Simulation summary

Crystal, Space group, Case, Method, Remark, Result
a-InGaZnO4 (cooling rate 270 K/ps), -, "O atom (bonded to 2 In and 1 Ga; 2.74 Å from the defect) at an O vacancy holding one H (charge -1; as H on metal; the missing O was bonded to 2 In and 1 Ga; nearest metals In at 1.8 Å, Ga at 2.1 Å, In at 2.4 Å, In at 3.5 Å and Ga at 3.5 Å)", LAK on r2SCAN geometries, "such values missed their lab check; a learned potential made the glass; it may ionize in a larger cell; metals trap two of the electrons, and in HSE06 such forms are almost never as stable as charge +1", oxygen-17 quadrupolar coupling C_Q 2.95 MHz
Si(110) slab with H atoms on the remaining surface sites, -, "band of the Si-Cl stretch of Cl bonded to Si (one mode per cell) at the reacting site before the step SiH2Cl* → SiH* + HCl(g) (at two bonded surface atoms (Ge-SiH2Cl and Ge-H)), 1.3 nm² cell", DFT-PBEsol, -, band position (harmonic approximation) 520 1/cm
α-cristobalite SiO2(101) slab bearing 4.9 single silanols (≡Si-OH) per square nanometer of surface, -, "band of the Si-O stretch of OH bonded to Si (mixed with the bend of OH bonded to Si; motion of the slab's own bonds; 3 modes per cell) at the reacting site before the step O-H* + SiPh(OMe)3 → O-SiPh(OMe)2* + MeOH, 1.6 nm² cell", r2SCAN+rVV10, not checked against measurements, out-of-plane IR intensity per cell 340 km/mol
reaction MoH2(EtCp)* → MoH2* + (EtCp)* on Mo(110), -, -, rev-vdW-DF2, a much lower path may exist; DFT didn't follow the whole path, "d_TS(Mo-C), breaking bond 2.31 Å; TS imaginary mode frequency with a frozen slab (absolute value) 100 1/cm; net adsorbate charge at the transition state from Bader analysis -1.49 e; E_ZPE(TS) − E_ZPE(IS) -0.23 eV"
monoclinic HfO2, P21/c, "Si on Hf's site, net spin 0 μB at charge 0 and 1 μB at charge -1, in a metastable form at charge 0", HISS, "one vibration describes it poorly; from an extrapolated curve; such barriers missed their lab check, and real ones can be far lower", "classical e⁻ capture barrier (CCD curve crossing, q_initial = 0) 0.45 eV; nonradiative electron capture barrier in the Marcus approximation, charge state 0 before capture 0.17 eV"
intermediate in the formation of Pt(CH3O)Cl(CO)2 and HCl from PtCl2(CO)2 and CH3OH by vapor-phase protonolysis, -, "singlet, whose only reacting bonds are the old H-O and the new Pt-O", r2SCAN-D4//ωB97X-D3(BJ), not checked against measurements, relative enthalpy at 298 K (vs. separated reactants) 66.2 kJ/mol
Mo(PF3)6* dissociation to Mo(PF3)5* + PF3* on Si-terminated MoSi2(112) (tetragonal phase), -, -, RPBE//rev-vdW-DF2, "the reactant is unbound in this method, so this means little", "intrinsic activation energy of the surface step, from the adsorbed reactant 1.63 eV"
amorphous Al2O3 with 7.2 OH/nm², -, "reaction O-H* + MoCl5 → O-MoCl4* + HCl at a full inhibitor layer of 1-octanethiol (bound by OctSH + OH* → C8H17S* + H2O; 4.5 per nm²), 1.11 nm² cell, gas at 10 Pa", transition-state theory on HSE06-D3(BJ)//r2SCAN+rVV10, "not checked against measurements; a higher saddle may lie on the way; from a constrained structure, not a true saddle; its electronic state is in doubt; one patch of a glass that a learned potential made; the separated products may be too high; the slab has a lower form; with estimated vibrations", "log10 of the site-normalized net reaction rate in s⁻¹ at 250 °C, with competing channels neglected -19.8; log10 of the site-normalized net reaction rate in s⁻¹ at 400 °C, with competing channels neglected -15.9; log10 of the site-normalized net reaction rate in s⁻¹ at 550 °C, with competing channels neglected -13.4"
cubic Ta (tantalum), Im-3m, "freestanding 0.7-nm-thick (110)-oriented thin film, 3 atomic layers, with 6.5 Cl atoms/nm² adsorbed in an ordered layer on the top face", PBEsol on rescaled r2SCAN geometries, this method missed its lab check on elements' work functions, mean work function φ (upper and lower surfaces) 4.49 eV
the reaction RuCp2* + H* → Ru(Cp)* + CpH* on Ru(0001), -, -, harmonic transition-state theory on r2SCAN+rVV10//rev-vdW-DF2, "the same calculation in rev-vdW-DF2 missed its lab check on barriers; the path may rise further; only an estimate, as no saddle converged", "common logarithm of the rate constant of the forward reaction in s⁻¹ per site, at 200 °C and unit coverages 0.8; common logarithm of the rate constant of the forward reaction in s⁻¹ per site, at 300 °C and unit coverages 2.8; common logarithm of the rate constant of the forward reaction in s⁻¹ per site, at 400 °C and unit coverages 4.2; lg(k_rev/s⁻¹) at 300 °C, site-normalised, unit coverages -11.3"
bare β-Si3N4(0001), -, "reacted HBr (split into Br (on Si) and H (on N)), coverage 0.67 per nm²", r2SCAN on r2SCAN+rVV10 geometries, "the surface is metastable, as it has a lower form; other products may be lower", ΔVL on adsorption with respect to the adsorbate-free substrate -0.03 eV
amorphous In-Ga-Zn oxide (In:Ga:Zn = 1:3:6), -, "Ga atom (bonded to 4 O; 3.85 Å from the defect) at an O vacancy holding one H (charge -1; as H on metal; the missing O was bonded to 2 In, 1 Ga and 1 Zn; nearest metals In at 2.0 Å, Zn at 2.0 Å, Ga at 2.5 Å, In at 2.6 Å and Zn at 3.1 Å)", LAK on r2SCAN geometries, "such values missed their lab check; a learned potential made the glass; the structure isn't a minimum in HSE06; metals trap two of the electrons, and in HSE06 such forms are almost never as stable as charge +1; includes a lasting rearrangement of the glass", ⁷¹Ga quadrupole coupling constant (C_Q) 17.2 MHz
amorphous TiO2 with 4.1 OH/nm², -, "reaction O-H* + MoO2Cl2 → O-MoO2Cl* + HCl at a full inhibitor layer of 3-hexyne (bound by hexyne + H* → C6H11*; 2.7 per nm²), 1.46 nm² cell, gas at 10 Pa", transition-state theory on HSE06-D3(BJ)//r2SCAN+rVV10, not checked against measurements; an unconfirmed saddle; one patch of a glass that a learned potential made; the separated products may be too high; with estimated vibrations, "log10 of the site-normalized net reaction rate in s⁻¹ at 250 °C, with competing channels neglected 4.0; log10 of the site-normalized net reaction rate in s⁻¹ at 400 °C, with competing channels neglected 3.7; log10 of the site-normalized net reaction rate in s⁻¹ at 550 °C, with competing channels neglected 3.4"